DFT results

1. CdSn5O6, sheet, -0.8% biaxial strain in its plane: r²SCAN (remark: doubtful) EA 3.3 eV
2. InSiTe3, two-dimensional crystal, in-plane ε_xx = ε_yy = -3%: TASK EA 3.8 eV